Computed values

DFT (PBE) predicts that α-O<sub>3</sub>W (space group P4/nmm) has a relative energy vs. the Pbcm polymorph of 5.20 meV per atom.
DFT (LDA) predicts that cubic OPb (space group Fm-3m) (remark: doubtful: it includes the strain energy of another functional's geometry) has a relative energy vs. the Pbcm polymorph of 150.1 meV per atom.